Computed values

When orthorhombic Cu3Se2S (space group Cmcm) is calculated with r2SCAN meta-GGA, the shear modulus μ is 23.6 GPa, the modulus of elasticity is 64.3 GPa, the negative ratio of transverse to axial strain is 0.36, the theoretical density is 5.69 g/cm^3, the incompressibility K is 76.5 GPa and the elastic anisotropy index Aᵁ is 1.3.